crystal; system; method; size of the largest atomic moment that opposes the main one (in its PAW sphere) [μB]; size of the largest atomic moment (in its PAW sphere) [μB]
one Cl atom on free-standing monolayer H-phase MoS2 with the closest cross-face pair of S vacancies; at its landing spot on the sheet; r2SCAN+rVV10; 0.14; 0.52